{"formula": "V_O + N near the interface of a-HfO₂ on a-InGaZn₄O₇", "case": "0.9 Å into the amorphous InGaZn4O7 from interface 2", "xc": "r2SCAN meta-GGA", "remark": "one site in one model; the glass itself may hold the carrier; the defect moves or rebonds away from this site; includes a wider rearrangement of the stack; the same calculation in HSE06 missed its lab check", "transition level above valence band of amorphous InGaZn4O7 (+5/+4) [eV]": 0.49}
{"formula": "carbon on the oxygen site near the interface of a-Al₂O₃ on a-InGaZn₄O₇", "case": "1.9 Å into the amorphous InGaZn4O7 from interface 1", "xc": "TASK", "remark": "one site in one model; a metastable level in HSE06; the glass itself may hold the carrier; includes a wider rearrangement of the stack; an unsure charge correction; the same calculation in HSE06 missed its lab check", "transition level above valence band of amorphous InGaZn4O7 (+6/+4) [eV]": 1.98}